GFN1-xTB (tight binding) gives Ge2CSi7 (space group P1, #1) a volume of 19.8 Å³ per atom.
DFT (PBEsol) gives a (010)-oriented GaIn4P4As surface (space group Cm, #8) (8.2 Å film) a calculated smallest direct gap of 1.180 eV.